Calculated properties

Q: What does PBE give for the (110) Al2Cu2AgNi surface [P4mm, #99] (8.6 Å thick film)?
A: The mean distance to the nearest neighbour is 2.522 Å, the distance between the film's outermost nuclei is 6.832 Å and the shortest distance between two atoms is 2.417 Å.

Q: What does PBE give for neutral antisite Cd on the Hg sublattice in HgCdTe2 [R3m, #160] (calculated in a cell of 28 atoms)?
A: The mean outward shift of the defect site's first shell of neighbours is -0.011 Å and the largest shift of a host atom is 0.012 Å.

Task: estimate the PBEsol result for the (11-20) AlIn2NSb2 surface [P3m1, #156] (4.1 Å thick film).
Answer: mean distance to the nearest neighbour 2.316 Å, distance between the film's outermost nuclei 3.236 Å and shortest distance between two atoms 1.807 Å

Q: What does PBE give for substitutional P on the O site (site 2 of 3) in AlCs3O3 [P21/c, #14] (1/12 substitution)?
A: The net spin moment of the cell is 1 μB and the largest spin moment on one atom is 0.260 μB.